First-principles data

| Crystal | System | Theory | Distortion energy of the surface on adsorption [eV] | Adsorbate distortion energy [eV] | Interaction term of the adsorption energy, with adsorbate and surface in their deformed geometries [eV] | ΔEc,nl on adsorption (nonlocal dispersion term) [eV] |
|---|---|---|---|---|---|---|
| SiMeCl3 adsorbed on α-quartz SiO2(0001) with 9.7 geminal silanols per nm² | intact molecule, surface coverage 0.70 nm^-2 | r2SCAN+rVV10 | 0.01 | 0.00 | -0.39 | -0.25 |